At the r²SCAN level, TiCoPt6 (P4/mmm, #123) shows a 450 nm reflectance of 68 %, a 550 nm reflectance of 67 %, a 633 nm reflectance of 64 % and a 650 nm reflectance of 63 %.
At the r²SCAN level, Ag2Au2Al (Cmc21) shows a 450 nm reflectance of 66 %, a 550 nm reflectance of 70 %, a 633 nm reflectance of 74 % and a 650 nm reflectance of 75 %.
At the r²SCAN level, La2Rh2CuGe3 (Amm2) shows a 450 nm reflectance of 45 %, a 550 nm reflectance of 43 %, a 633 nm reflectance of 49 % and a 650 nm reflectance of 50 %.
At the r²SCAN level, DyCu4Ag (F-43m, #216) shows a 450 nm reflectance of 52 %, a 550 nm reflectance of 62 %, a 633 nm reflectance of 58 % and a 650 nm reflectance of 56 %.
At the r²SCAN level, Ca2Pt7GaAs3 (I-4m2, #119) shows a 450 nm reflectance of 47 %, a 550 nm reflectance of 55 %, a 633 nm reflectance of 57 % and a 650 nm reflectance of 58 %.
At the r²SCAN level, MoPdP2 (P63/mmc, #194) shows a 450 nm reflectance of 46 %, a 550 nm reflectance of 50 %, a 633 nm reflectance of 50 % and a 650 nm reflectance of 49 %.
According to r²SCAN, Sr2Ag2Ge (C2/m, #12) has a 450 nm reflectance of 44 %, a 550 nm reflectance of 53 %, a 633 nm reflectance of 53 % and a 650 nm reflectance of 53 %.
According to r²SCAN, LaPt3As (P4/nmm, #129) has a 450 nm reflectance of 54 %, a 550 nm reflectance of 47 %, a 633 nm reflectance of 50 % and a 650 nm reflectance of 49 %.
According to r²SCAN, LaYMg2 (Fm-3m, #225) has a 450 nm reflectance of 52 %, a 550 nm reflectance of 57 %, a 633 nm reflectance of 55 % and a 650 nm reflectance of 55 %.
According to r²SCAN, Pd4AuAs (C2/m) has a 450 nm reflectance of 53 %, a 550 nm reflectance of 58 %, a 633 nm reflectance of 60 % and a 650 nm reflectance of 60 %.
At the r²SCAN level, LaAg (Pnma) shows a 450 nm reflectance of 46 %, a 550 nm reflectance of 54 %, a 633 nm reflectance of 63 % and a 650 nm reflectance of 64 %.
According to r²SCAN, Nb6PtAu (Pm-3, #200) has a 450 nm reflectance of 65 %, a 550 nm reflectance of 64 %, a 633 nm reflectance of 64 % and a 650 nm reflectance of 65 %.
According to r²SCAN, Mn2TiSb (Fm-3m, #225) has a 450 nm reflectance of 51 %, a 550 nm reflectance of 55 %, a 633 nm reflectance of 56 % and a 650 nm reflectance of 55 %.
At the r²SCAN level, Zr2Pd9Bi (P4/mmm) shows a 450 nm reflectance of 63 %, a 550 nm reflectance of 62 %, a 633 nm reflectance of 55 % and a 650 nm reflectance of 55 %.
At the r²SCAN level, Ca5Zn2Sn5 (Immm, #71) shows a 450 nm reflectance of 56 %, a 550 nm reflectance of 53 %, a 633 nm reflectance of 53 % and a 650 nm reflectance of 53 %.
According to r²SCAN, Pd5AgTe (P4/mmm, #123) has a 450 nm reflectance of 58 %, a 550 nm reflectance of 60 %, a 633 nm reflectance of 61 % and a 650 nm reflectance of 61 %.
At the r²SCAN level, TiPt5Ga (P4/mmm, #123) shows a 450 nm reflectance of 68 %, a 550 nm reflectance of 64 %, a 633 nm reflectance of 59 % and a 650 nm reflectance of 60 %.
At the r²SCAN level, CaZr2Zn3 (P4/mmm, #123) shows a 450 nm reflectance of 51 %, a 550 nm reflectance of 52 %, a 633 nm reflectance of 51 % and a 650 nm reflectance of 51 %.
At the r²SCAN level, Ti9O2N4 (P-3c1, #165) shows a 450 nm reflectance of 47 %, a 550 nm reflectance of 49 %, a 633 nm reflectance of 49 % and a 650 nm reflectance of 49 %.
According to r²SCAN, LaPd2P2 (I4/mmm, #139) has a 450 nm reflectance of 44 %, a 550 nm reflectance of 42 %, a 633 nm reflectance of 44 % and a 650 nm reflectance of 44 %.
According to r²SCAN, TiVWAl (F-43m, #216) has a 450 nm reflectance of 51 %, a 550 nm reflectance of 51 %, a 633 nm reflectance of 55 % and a 650 nm reflectance of 55 %.
At the r²SCAN level, TiNb10 (C2/m, #12) shows a 450 nm reflectance of 55 %, a 550 nm reflectance of 52 %, a 633 nm reflectance of 55 % and a 650 nm reflectance of 56 %.
According to r2SCAN+rVV10, AgPd2Te4 (P2/m, #10) has a 450 nm reflectance of 57 %, a 550 nm reflectance of 61 %, a 633 nm reflectance of 65 % and a 650 nm reflectance of 65 %.
At the r²SCAN level, Sc3RhC4 (C2/m, #12) shows a 450 nm reflectance of 40 %, a 550 nm reflectance of 46 %, a 633 nm reflectance of 43 % and a 650 nm reflectance of 42 %.
According to r²SCAN, NbPN3 (Amm2, #38) has a 450 nm reflectance of 20 %, a 550 nm reflectance of 28 %, a 633 nm reflectance of 28 % and a 650 nm reflectance of 28 %.
According to r²SCAN, MgNiPd2 (P4/mmm, #123) has a 450 nm reflectance of 57 %, a 550 nm reflectance of 61 %, a 633 nm reflectance of 67 % and a 650 nm reflectance of 68 %.
According to r²SCAN, ZrPtAuIn (F-43m, #216) has a 450 nm reflectance of 44 %, a 550 nm reflectance of 47 %, a 633 nm reflectance of 51 % and a 650 nm reflectance of 52 %.
At the r²SCAN level, Cu2Au8Zn3 (Cmmm, #65) shows a 450 nm reflectance of 68 %, a 550 nm reflectance of 75 %, a 633 nm reflectance of 82 % and a 650 nm reflectance of 82 %.
At the r²SCAN level, HfNbZn4 (F-43m, #216) shows a 450 nm reflectance of 45 %, a 550 nm reflectance of 50 %, a 633 nm reflectance of 50 % and a 650 nm reflectance of 50 %.
At the r²SCAN level, MgZr7 (Fm-3m) shows a 450 nm reflectance of 52 %, a 550 nm reflectance of 55 %, a 633 nm reflectance of 60 % and a 650 nm reflectance of 62 %.
At the r²SCAN level, Ti4Mo5 (C2/m, #12) shows a 450 nm reflectance of 56 %, a 550 nm reflectance of 57 %, a 633 nm reflectance of 60 % and a 650 nm reflectance of 60 %.
At the r²SCAN level, BaPtZn3 (Cmcm, #63) shows a 450 nm reflectance of 43 %, a 550 nm reflectance of 57 %, a 633 nm reflectance of 65 % and a 650 nm reflectance of 65 %.